Simulation summary

With r²SCAN, we obtain for FeNi$_{6}$Pd intermetallic (P4/mmm, no. 123) a shear modulus of 94.8 GPa, a Young's modulus of 247 GPa, a Poisson ratio of 0.30, a density of 9.47 g/cm³, a hydrostatic bulk modulus of 209 GPa and a universal anisotropy index of 0.83. With r²SCAN, we obtain for La2Bi4O9 (P-3c1) a mean Bader basin volume (La) of 19.2 Å³, a mean Bader basin volume (Bi) of 19.8 Å³ and a mean Bader basin volume (O) of 14.8 Å³.